InGaZnO4 (amorphous), O atom (bonded to 1 In, 1 Ga and 2 Zn; 3.03 Å from the defect) at an O vacancy (charge 0; the missing O was bonded to 1 In, 1 Ga and 1 Zn; nearest metals In at 1.6 Å, Ga at 1.6 Å, Zn at 2.7 Å, Zn at 3.1 Å and Ga at 3.4 Å) by HSE06 on r²SCAN geometries (remark: such values missed their lab check; a learned potential made the glass) -> quadrupole coupling C_Q of ¹⁷O 2.07 MHz